DFT results

neutral complex [Ta(C7H5O2)(OH)4(H2O)] in water, distorted octahedral, singlet, ligand bound by 1 carboxyl O; ligand, in any protonation state: benzoate
functional: ωB97M-V/SMD//B3LYP-D4 with no outer waters
Wiberg bond order of the Ta–O(carboxyl) bond: 0.50
lowest Ta–OH WBI: 0.87
max. WBI(Ta–OH): 0.94
Wiberg bond order between Ta and coordinated water: 0.31